Simulation summary

PBE0-D3(BJ)//ωB97X-D3(BJ) predicts that gaseous Cr(CO)4 (name: tetracarbonylchromium) has a singlet → quintet electronic energy change ΔE of 0.33 eV.
ωB97M-V//ωB97X-D3(BJ) predicts that gaseous FeBr(CO)4⁺ (singlet, cation of: bromotetracarbonyliron) (remark: a ground state's spin is unsure) has a singlet → quintet electronic energy change ΔE of 0.13 eV and a ΔE(singlet → triplet) excluding zero-point energy of 0.25 eV.
r2SCAN-D4//ωB97X-D3(BJ) gives gaseous OsI4 (name: osmium tetraiodide) a singlet → quintet electronic energy change ΔE of 0.20 eV and a ΔE(singlet → triplet) excluding zero-point energy of 0.33 eV.